orthorhombic Ru₂PtAl₃ (Cmmm, orthorhombic) by PET-OMat-S (machine-learned potential) => formation energy -0.86 eV/atom
trigonal NbW₃S₇Se (P3m1, trigonal) by GFN1-xTB (tight binding) => electronic DOS in a window of about ±0.4 eV centered on the Fermi energy 0.340 states/eV per atom
monoclinic In₄Ga₃AlSb₈ (Pm, monoclinic), Hg_Ga (site 1 of 3), 1 out of 6 by AM05 (remark: doubtful: it includes the strain energy of another functional's geometry) => substitution energy E_sub 0.53 eV
trigonal Ta₁₀Ge₇ (P-31m, trigonal) by DFT (r2SCAN) => electronic DOS in a window of about ±0.4 eV centered on the Fermi energy 0.435 states/eV per atom
tetragonal MnC₄N₆ (P4₂/mnm, tetragonal), O_N (next to 1 C), 1 out of 24 by PBE0 (remark: not the ground state) => calculated largest energy gap near the Fermi level 3.930 eV, calculated energy gap between occupied and unoccupied states 3.930 eV, largest local magnetic moment (spin contribution) 4.445 μB
rhombohedral LaAlO₃ (R-3c, rhombohedral), Zn_Al, 1 out of 14 by DFT (r2SCAN) => net μ_spin per cell 1 μB, largest local magnetic moment (spin contribution) 0.124 μB
orthorhombic Cs₂K₄I₅Br (Amm2, orthorhombic) by DFT-PBEsol => average volume per atom 46.9 Å3/atom
In6AlSb7 (I-4m2), neutral Sb vacancy (site 2 of 4), 28-atom cell, from the pure elements by r²SCAN+rVV10 (remark: doubtful: it includes the strain energy of another functional's geometry) => ΔEf 2.44 eV